| crystal | space group | system | functional | remark | specific surface energy [J/m²] |
|---|---|---|---|---|---|
| IrB | P-6m2 | (11-20) surface, 13.6 Å film | optB86b-vdW | doubtful: it includes the strain energy of another functional's geometry | 2.63 |
| potassium thallium chloride KTlCl$_2$ | No. 160 | (11-20) surface plane, slab thickness = 10.8 Å | mBEEF | doubtful: it includes the strain energy of another functional's geometry | 0.21 |
| sodium indium selenide NaInSe$_2$ | No. 166 | (11-20) surface plane, slab thickness = 4.0 Å | r2SCAN | - | 0.26 |
| Si$_4$CGe$_3$ (1 0 0) | No. 121 | slab thickness = 7.9 Å | r2SCAN | - | 1.53 |
| IrCo$_3$Ni intermetallic | No. 160 | (11-20) surface plane, slab thickness = 3.8 Å | BEEF-vdW | doubtful: it includes the strain energy of another functional's geometry | 2.39 |
| CaRuAsF | P4/nmm | (100) surface, 6.0 Å film | r2SCAN | - | 1.36 |
| Hf2V2C3 | C2/m | (001) surface, 5.0 Å film | r2SCAN | doubtful: it includes the strain energy of another functional's geometry | 2.54 |
| ordered Hf$_{0.5}$Ti$_{1.5}$Ga (0 1 0) | No. 26 | slab thickness = 8.3 Å | rev-vdW-DF2 | doubtful: it includes the strain energy of another functional's geometry | 2.21 |